Computed values

Task: estimate the PBE result for ScTe [P63mc].
Answer: electronic density of states near the Fermi level (within about 0.2 eV) 1.892 states/eV per atom, mean Fermi speed 1.300 10⁵ m/s and total energy with respect to the NiAs structure type 446.2 meV per atom